DFT results

With optB86b-vdW on r2SCAN geometries, we obtain for dissolved Ca in IrSi (space group Pnma) (rich limits set by the pure elements or spontaneous vacancies, ignoring other compounds) (remark: the same calculation in r2SCAN missed its lab check; may not be converged with the cell's size; this route is in doubt) an equilibrium Ea for Si-vacancy-assisted diffusion from the ground-state site, Ir-rich of 2.61 eV and an equilibrium activation energy for diffusion by the Si vacancy mechanism, relative to its most stable site (Si-rich limit) of 6.13 eV.